DFT results

4H-SiC (P63mc) doped with 7.6×10²⁰ cm⁻³ S (1.56% of the Si sublattice) (neutral dopants in a periodic supercell, hexagonal site with 4 C neighbours, lattice fixed at the undoped host's r2SCAN values, site symmetry m, without spin-orbit coupling) was studied in r²SCAN (remark: not checked against measurements; another form is close in energy, and other methods may prefer it), where its doping-induced shift of the fourth-lowest level in the CB-edge splitting equals 0.067 eV and its spectral-weight fraction of the fourth-lowest CBM-derived level equals 18 %.